Calculated properties

formula	symmetry	method	remark	energy of mixing from ZrC and ZrO in the Fm-3m structure [meV/atom]
C3 O1 Zr4	Pm3̄m	MACE-MPA-0 (machine-learned potential)	doubtful: the cell and its end members may not have kept one structure	-90.09